DFT (r2SCAN) predicts that the (110) surface of InAlN2 (Pna21) (ending in In over N, from the bulk band edges) has an ionization potential of 5.73 eV.
r²SCAN+U gives a random mixed crystal of LaxY1−xVO3 (x = 0.875) (P21/c) a mean sizes of spin moments in atomic spheres (V) of 1.49 μB.
DFT (r2SCAN) gives the (100) surface of Np2Se5 (P42/nmc) (ending in Se over Np2Se3) a surface energy of 0.58 J/m2.
DFT (r2SCAN) predicts that Ge and Mn on each other's sites in MnGe (P213) (charge: 0) has an energy to exchange two nearby atoms of 1.64 eV.
r²SCAN+rVV10 gives PbLa2I8 (C2/m) a layer electron affinity of 3.77 eV, a layer thickness between outermost nuclei of 4.86 Å, a layer spacing in the crystal of 7.09 Å and a shortest contact between layers of 4.13 Å.
r²SCAN with HSE06 band edges gives the O vacancy (V_{O}) in BaSi4O9 (P-6c2) (site 12l at 0.11 0.44 0.11) (remark: further charges may be stable) an emission width at 300 K (electron capture at charge +1) of 0.90 eV.
DFT (r2SCAN) predicts that the (001) Mn3Pt surface (I4/mmm) (MnPt termination above 2 Mn) has a work function of 4.05 eV.
hybrid DFT (HSE06) predicts that Ni at the Zn position (Ni_{Zn}) in zinc selenide has a zero phonon line (hole capture at charge -1) of 1.82 eV, a relaxation energy (hole capture at charge -1) of 0.22 eV, a mean phonon energy (hole capture at charge -1) of 23 meV, a lower bound on the Huang Rhys factor (hole capture at charge -1) of 9.8, a classical barrier to nonradiative capture (hole capture at charge -1) of 2.91 eV and an emission peak if radiative (hole capture at charge -1) of 1.60 eV.
DFT (r2SCAN) predicts that the (10-10) Na2BaMg(PO4)2 surface (P-3) (a half layer of BaMg termination above O) has a surface energy of 1.06 J/m2.
hybrid DFT (HSE06) gives La at the Sr position (La_{Sr}) in Sr3W2O9 (C2/c) (site 4e at 0 0.24 0.25) (remark: further charges may be stable) a transition level above valence band (+1/0) of 3.96 eV and a transition level below conduction band (+1/0) of 0.33 eV.
hybrid DFT (HSE06) gives N at the O position (N_{O}) in vanadium pentoxide (Cmcm) (site 8f at 0 0.25 0.57) a transition level above valence band (+3/+2) of 2.50 eV and a transition level below conduction band (+3/+2) of 1.20 eV.
hybrid DFT (HSE06) gives the (001) CuInTeS surface (I212121) (a half layer of Te termination above In, from the bulk band edges) an electron affinity of 3.87 eV.